crystal; system; method; remark; magnitude of the vacuum-level offset between the two faces [eV]
unsupported (-101) nanosheet comprising 8 cationic layers of m-ZrO2 (P21/c); double-sided HCl adsorption, 1 per side per 35 Å² cell; PBEsol on r2SCAN+rVV10 geometries; "not checked against measurements; sensitive to the arrangement of H"; 0.00